First-principles data

Q: What does RPBE//rev-vdW-DF2 give for CFC(O)CCO adsorbed on the Cu (111) facet (remark: the same calculation in rev-vdW-DF2 missed its lab check)?
A: The formation energy (against H2O(g), CH4(g), HF(g) and H2(g)) is 10.24 eV.

Q: What does r2SCAN+rVV10 give for bare Ir(111)?
A: The work function is 5.62 eV.

Q: What does DD-r2SCAN give for a defect pair of Si replacing Hf and F replacing O in monoclinic hafnium oxide (P21/c) (lowest-energy configuration for each charge state) (remark: the supercell may bias an open shell's anisotropy; not checked against measurements)?
A: The lowest principal value of the elastic dipole (positive if it expands the crystal) (charge 0) is -2.0 eV, the middle principal value of the elastic dipole (positive if it expands the crystal) (charge 0) is 1.6 eV and the highest principal value of the elastic dipole (positive if it expands the crystal) (charge 0) is 4.9 eV.

Task: estimate the optB88-vdW//r2SCAN+rVV10 result for the reaction Si-H* + PCl3 → Si-Cl* + PHCl2 on 2×1-reconstructed Si(100) with both atoms of each dimer terminated by one H apiece (1.18 nm² periodic slab model) (remark: r2SCAN+rVV10 missed its lab check on barriers).
Answer: activation barrier (from the adsorbed state) 1.08 eV and transition-state energy (relative to the separated reactants) 0.65 eV

Task: estimate the transition-state theory on optB88-vdW//r2SCAN+rVV10 result for the reaction [C5H14NSi]* + Ta(NMe2)5 → NMe2* + [C5H14NSi]Ta(NMe2)4* (Ta(NMe2)5 = pentakis(dimethylamido)tantalum) at a full inhibitor layer of (dimethylamino)trimethylsilane (bound by SiMe3(NMe2) → SiC5H14N* + ½ H2; 1.9 per nm²) on clean ruthenium (0001) surface (surface cell area 1.57 nm², p = 10 Pa) (remark: not checked against measurements; from a constrained structure, not a true saddle; the final products' energy is unknown; with estimated vibrations).
Answer: log10 of the net rate per site in s⁻¹, ignoring competing reactions (150 °C) -34.7, log10 of the net rate per site in s⁻¹, ignoring competing reactions (250 °C) -29.4 and log10 of the net rate per site in s⁻¹, ignoring competing reactions (350 °C) -25.7

Task: estimate the HSE result for a vacancy of S beside a vacancy of S in the same plane in free-standing monolayer GeS (puckered) (remark: a further charge may be stable).
Answer: most stable charge with Fermi level in mid gap 0.00 e, highest stable charge 1 e and lowest stable charge -1 e

Task: estimate the r2SCAN+rVV10 result for polar orthorhombic (Pca21) ZrO2 with Ga on 6.25% of the cation sites and compensating vacancies on 1.56% of the O sites ((001) film at +3% biaxial strain, one quasi-random Zr30Ga2O63 cell) (remark: the polar phase is strongly distorted).
Answer: mean Born effective charge of Ga 3.43 e, mean Born effective charge of Zr 5.33 e and mean Born effective charge of O -2.65 e

Q: What does HSE give for a defect pair of an O interstitial and C replacing Si in alpha-quartz silica (P3221) (lowest-energy configuration for each charge state) (remark: the supercell may bias an open shell's anisotropy; it may have changed its form; not checked against measurements)?
A: The transition level above the valence band top at +2% biaxial strain in the (001) plane (+1/0) is 1.791 eV.

Task: estimate the B2GP-PLYP-D3(BJ)//ωB97X-D3(BJ) result for gaseous MgH(vinyl) (name: hydrido(vinyl)magnesium) (remark: not checked against measurements).
Answer: vertical ionization energy 9.21 eV, adiabatic ionization energy 8.53 eV, adiabatic electron affinity 0.15 eV and anion vertical detachment energy 0.66 eV

Q: What does ωB97M-V//ωB97X-D3(BJ) give for the gas-phase dissociation BHCl2⁺ → BCl2 + H⁺ (remark: not checked against measurements)?
A: The dissociation energy at 0 K is 6.66 eV.

Task: estimate the BEEF-vdW on rev-vdW-DF2 geometries result for an ordered monolayer of the carboxylic acid C7H6O2 (R-COOH → RCOO* + H*, R = phenyl, H* on a surface anion) on clean monoclinic ZrO2(-111) (molecules packed at 4.51 per nm², 2 to a cell) (remark: not checked against measurements).
Answer: reaction energy per molecule (from the uncoated surface and the gas, negative if favourable) -1.79 eV

Task: estimate the optB88-vdW//rev-vdW-DF2 result for the reaction Ru(EtCp)2(g) + Al(C2H5)3(g) → RuAl(s) + 2 cyclo[C(CHCH3)CHCHCHCH](g) + 3/2 C2H4(g) + 3/2 C2H6(g) + H2(g) (remark: this method missed its lab check, putting depositions too far uphill).
Answer: electronic reaction energy 1.36 eV, reaction free energy with each gas at 1 bar (200 °C) -1.77 eV, reaction free energy with each gas at 1 bar (300 °C) -2.35 eV and reaction free energy with each gas at 1 bar (400 °C) -2.91 eV

Task: estimate the HSE06 on r2SCAN geometries result for a Ga atom (neighbours O at 1.76, 1.84 and 1.86 Å; H at 1.62 Å; nearest metal Ga at 2.95 Å; 1.62 Å from the defect) at an O vacancy holding one H (charge +1; as H on metal; the missing O was bonded to 3 Ga; nearest metals Ga at 1.7 Å, Ga at 1.8 Å, Ga at 2.2 Å, Ga at 3.5 Å and Ga at 3.5 Å) in gallium zinc oxide (amorphous, 5 Ga per 1 Zn) (remark: such values missed their lab check; a learned potential made the glass).
Answer: quadrupole coupling C_Q of ⁷¹Ga -27.5 MHz and field-gradient asymmetry η 0.35

Task: estimate the PBEsol + Boltzmann transport with a constant mean free path result for antiperovskite La3PbC (cell and coordinates from the r²SCAN meta-GGA) (remark: the same calculation in r2SCAN missed its lab check).
Answer: ordinary weak-field Hall coefficient at 295 K (negative if electron-like) -7.53 ×10⁻¹⁰ m³/C

Q: What does r2SCAN+rVV10 give for In_3 cluster on monolayer WSe2 (most stable three-dimensional or standing geometry)?
A: The shortest In-In distance within the cluster is 2.93 Å, the shortest distance to a surface Se atom is 3.10 Å, the net Bader charge on the cluster is 0.36 e, the net Hirshfeld spin moment on the cluster is 2.3 μB and the adhesion energy against the free cluster frozen in this shape (positive if bound) is 0.82 eV.

Q: What does r2SCAN-D4//ωB97X-D3(BJ) give for the gas-phase dissociation EtC≡CEt → CH3CH2CCCH2 + CH3 (parent molecule: 3-hexyne) (remark: not checked against measurements)?
A: The bond dissociation energy at 0 K is 2.80 eV.

Task: estimate the r²SCAN result for an O atom (bonded to 2 In and 1 Ga; 3.15 Å from the defect) at an O vacancy holding one H (charge -1; as H on metal; the missing O was bonded to 3 In; nearest metals In at 2.0 Å, In at 2.2 Å, In at 2.3 Å, Ga at 3.2 Å and Zn at 3.6 Å) in amorphous InGaZnO4 with a low mass density of 4.75 g cm⁻³ (remark: such values missed their lab check; a learned potential made the glass; it may ionize in a larger cell; metals trap two of the electrons, and in HSE06 such forms are almost never as stable as charge +1; the sign means little, as η is near 1).
Answer: quadrupole coupling C_Q of ¹⁷O -3.90 MHz and field-gradient asymmetry η 0.92

Task: estimate the r²SCAN result for Ru substituting for Rh at the Σ5 (310)[001] symmetric tilt grain boundary in CsCl-type RhAl (most stable site, one solute atom per 0.84 nm²).
Answer: shortest Ru-Al distance from the solute 2.48 Å, shortest Ru-Rh distance from the solute 2.94 Å and Voronoi volume of the Ru solute 13.1 Å³

Task: estimate the transition-state theory on ωB97M-V//r2SCAN+rVV10 result for the reaction [CHO2]* + HfCl4 → Cl* + [CHO2]HfCl3 at a full inhibitor layer of HCOOH (bound by HCOOH + NH2* → CHO2* + NH3; 4.3 per nm²), less one molecule per cell, on amorphous Si3N4 with 4.3 NH2 and 4.3 NH per nm² (1.16 nm² cell, gas at 10 Pa) (remark: not checked against measurements; an unconfirmed saddle; its edge-sharing tetrahedra may be unusually reactive; one patch of a glass that a learned potential made; the slab has a lower form; with estimated vibrations).
Answer: log10 of the net rate per site in s⁻¹, ignoring competing reactions (150 °C) -5.2, log10 of the net rate per site in s⁻¹, ignoring competing reactions (250 °C) -0.6 and log10 of the net rate per site in s⁻¹, ignoring competing reactions (350 °C) 2.0

Q: What does ωB97M-V//ωB97X-D3(BJ) give for gaseous CoI3 (name: cobalt triiodide)?
A: The I 5p share of the orbital emptied by vertical ionization is 100 % and the root-mean-square radius of the orbital emptied by vertical ionization is 2.8 Å.

Task: estimate the r2SCAN + T-matrix and Boltzmann transport result for an interstitial F atom in gallium phosphide (GaP) (-1 charge state, 1 × 10²⁰ defects per cm³, excluding phonon scattering by free carriers) (remark: this method missed its lab check on dopants that give free carriers; the defect's scattering is probably a little low).
Answer: mean phonon-defect scattering rate (0.5 THz) 0.010 ns⁻¹, mean phonon-defect scattering rate (1 THz) 0.20 ns⁻¹, mean phonon-defect scattering rate (1.5 THz) 1.6 ns⁻¹, mean phonon-defect scattering rate (2 THz) 30 ns⁻¹ and mean phonon-defect scattering rate (3 THz) 66 ns⁻¹

Q: What does HSE06 on r2SCAN+rVV10 geometries give for 180° domain wall on (100) in ferroelectric orthorhombic Pca2_1 HfO2 with Al substituted for Hf at the wall (tetragonal order retained and polar layers in registry across the DW, defect charge -1, site (0.5, 0, 0.5) of the nonpolar reference cell, 1 defect/51 Å² of DW) (remark: not checked against measurements; the wall slides freely from some places; the fixed cell favours places midway through a step; the wall is held partway through a step, so it depends on the defects' spacing; uncorrected for its images' field, which can attract the wall)?
A: The binding energy to the wall (positive if they attract) is 0.451 eV.

Task: estimate the scalar-relativistic r2SCAN result for a neutral Zn atom interacting with a neutral Xe atom in vacuum (lowest state identified, spin-unrestricted SCF).
Answer: expectation value of S² (0.7 Å apart) 2.01, expectation value of S² (0.8 Å apart) 0.00, expectation value of S² (0.9 Å apart) 0.00, expectation value of S² (1 Å apart) 0.00, expectation value of S² (1.1 Å apart) 0.00 and expectation value of S² (1.2 Å apart) 0.00

Q: What does optB88-vdW//rev-vdW-DF2 give for the surface reaction HCl(ads) + O(ads) → OH(ads) + Cl(ads) on Si-terminated PtSi(011) (b < a < c setting) (remark: not checked against measurements; the surface itself rearranges)?
A: The reaction energy (each species adsorbed separately) is -2.26 eV.